Calculated properties

[transition-state theory on r²SCAN+rVV10 (no better than guessing on published processes)] bare WC(0001), ending in W versus amorphous SiO2 with 4.1 OH per nm², initial uptake of tricarbonyl(trimethylenemethane)ruthenium with no inhibitor, P_prec = 10 Pa (remark: this method missed its lab check on sticking probabilities; first steps on ideal surfaces, not a film's selectivity; one patch of a glass that a learned potential made; the limits are for a further step that takes 1 s or no time; the reference surface relaxed to a lower form; the slab has a lower form; this approach missed its lab check on selectivity; uptake on WC(0001) may be too high): lower-bound log₁₀ uptake-rate ratio, WC(0001)/SiO₂, at 250 °C = 7.3, lower-bound log₁₀ uptake-rate ratio, WC(0001)/SiO₂, at 350 °C = 7.0, upper limit of lg(R_WC(0001)/R_SiO₂) at T = 250 °C = 8.8, upper limit of lg(R_WC(0001)/R_SiO₂) at T = 350 °C = 10.3